Simulation summary

## Al2GaB2P5 (R3m, rhombohedral)
HSE results
theoretical energy band gap: 1.42 eV

## BaMg2Si2 (I4/mmm)
vdW-DF results
E_f: -0.42 eV atom⁻¹

## V2WTaS8 (P3m1, trigonal)
r2SCAN+D3(BJ) results
mean density of states in a window of roughly ±0.4 eV centred on EF: 0.263 states/eV per atom
spin polarization near the Fermi level: -33.96 %
maximum local spin moment: 0.978 Bohr magnetons

## Sc6Ga2N (Fm-3m)
PET-OMAD-S (machine-learned potential) results
bulk modulus B: 80 GPa

## Ag5Cu3 (P4/mmm), -1.5% uniaxial strain along [110]
r²SCAN results
cell volume per atom: 15.1 Å³ per atom

## MgZn2O3 (Pmm2)
SevenNet-l3i5 (machine-learned potential) results
cell volume per atom: 12.3 Å³ per atom

## AlGa2P3 (C222, orthorhombic)
HSE results
theoretical smallest direct gap: 2.330 eV

## CdCaF4 (P4/mmm, tetragonal)
PET-OMAD-S (machine-learned potential) results
cell volume per atom: 13.2 Å³ per atom

## PdPtFe2 (P4/mmm, tetragonal), ε_biax = +0.8% in the (001) plane
HSE results
mean density of states in a window of roughly ±0.2 eV centred on EF: 0.395 states/eV per atom
spin polarization near the Fermi level: -60.21 %
maximum local spin moment: 3.534 Bohr magnetons
strain energy: 1.398 meV atom⁻¹
mean in-plane stress σ∥ (positive = tensile): 1.511 GPa

## PtNa2Se2 (Cmc2_1, orthorhombic), uniaxially strained by +1.2% along [010]
HSE results
min. optical phonon freq. at Γ (imag. as negative): 19.16 1/cm

## AlTl2NaF6 (Fm-3m, cubic)
GGA-PBEsol results
total (electronic + ionic) dielectric constant: 16.6

## AlAg2BTe3Se (P1, triclinic)
r²SCAN results
me*: 0.15 m_e

## La2Mg (Cmcm, orthorhombic), +1% biaxial strain in (001), no Poisson relaxation
r²SCAN results
mean density of states in a window of roughly ±0.2 eV centred on EF: 1.119 states/eV per atom
strain energy: 1.342 meV atom⁻¹
mean in-plane stress σ∥ (positive = tensile): 0.660 GPa

## Co2Si (P-62m, hexagonal)
LDA results
magnetization M: 0.45 Bohr magnetons per atom

## ordered Na0.25Li0.75Cl (Imm2, orthorhombic)
GGA-PBEsol results
me*: 0.49 m_e

## Hf2Zr3Cu (P4/mmm)
GGA-PBEsol results
min. optical phonon freq. at Γ (imag. as negative): 53.96 1/cm
phonon-limited basal-plane resistivity at 300 K: 47.84 μΩ-cm
ρc (phonon-limited, 300 K): 89.76 μΩ-cm
e-ph coupling constant: 0.830
electron MFP at 300 K: 2.292 nm

## TiSi2C3 (I-4m2, tetragonal)
MVS results
me*: 0.31 m_e

## Ag2SiSe3 (Imm2, orthorhombic)
r²SCAN results
remark: without LO-TO splitting
highest optical phonon frequency at Γ: 457 1/cm

## Ir3Rh (Pm-3m)
SCAN results
mean density of states in a window of roughly ±0.2 eV centred on EF: 0.936 states/eV per atom
average Fermi velocity: 6.470 10⁵ m/s

## Hf2ZrTa3Cr6 (Cmmm)
GGA-PBEsol results
mean density of states in a window of roughly ±0.4 eV centred on EF: 1.433 states/eV per atom
spin polarization near the Fermi level: -16.47 %
Hill-averaged shear modulus GH: 58.93 GPa
isotropic Young's modulus in the Voigt–Reuss–Hill (VRH) scheme: 158.7 GPa
maximum local spin moment: 0.605 Bohr magnetons
Poisson's ratio from the Hill-averaged bulk and shear moduli: 0.346

## PdPtFeTa (I-4m2, tetragonal), ε_biax = +1% in the (001) plane
GGA-PBEsol results
min. optical phonon freq. at Γ (imag. as negative): 120.6 1/cm

## Y2SbO2 (I4/mmm, tetragonal)
LDA results
cell volume per atom: 18.5 Å³ per atom

## Cu, uniaxially strained by +2% along [001]
GGA-PBEsol results
phonon-limited basal-plane resistivity at 300 K: 1.676 μΩ-cm
ρc (phonon-limited, 300 K): 1.662 μΩ-cm
e-ph coupling constant: 0.121
electron MFP at 300 K: 40.55 nm
experimental value: unstrained Cu (Fm-3m): resistivity = 1.72 μΩ cm (bulk), electron–phonon coupling constant = 0.08 (femtosecond pump-probe reflectivity); unstrained Cu (fcc, Fm-3m): resistivity = 1.7 μΩ cm (293 K)

## ordered ZnS0.25Se0.75 (P3m1, trigonal), at 6 GPa
HSE results
min. optical phonon freq. at Γ (imag. as negative): 41.01 1/cm

## Ru2Al3 (I4/mmm), -1.5% biaxial strain in the (110) plane
r²SCAN results
theoretical energy band gap: 0.00 eV

## Ca3AtI5 (R3, rhombohedral)
rVV10 results
theoretical energy band gap: 3.14 eV

## InGa3As2Sb2 (R3m), +1.5% biaxial strain in the (11-20) plane
PET-OMat-S (machine-learned potential) results
min. optical phonon freq. at Γ (imag. as negative): 29.00 1/cm

## PtTi6As2 (P-62m, hexagonal)
PBEsol+DMFT results
largest paramagnetic-state d-shell local moment at long times: 0.212 Bohr magnetons
highest instantaneous on-site magnetic moment of the d electrons: 1.652 Bohr magnetons
quasiparticle mass enhancement: 1.244

## V2TiTa3C6 (P3m1, trigonal)
LDA results
mean density of states in a window of roughly ±0.4 eV centred on EF: 0.410 states/eV per atom

## ordered Cs0.25K0.75Cl (Cmmm, orthorhombic), ε_biax = +3% in the (010) plane
r²SCAN results
remark: without LO-TO splitting
highest optical phonon frequency at Γ: 165 1/cm

## K2AlH5 (P4/mmm)
HSE12 results
me*: 0.48 m_e

## Ga2S2Te (I4_1md, tetragonal), +1.5% biaxial strain in (110), no Poisson relaxation
r²SCAN results
min. optical phonon freq. at Γ (imag. as negative): 50.22 1/cm
average electronic part of the relative permittivity: 5.678
directionally averaged long-wavelength refractive index: 2.383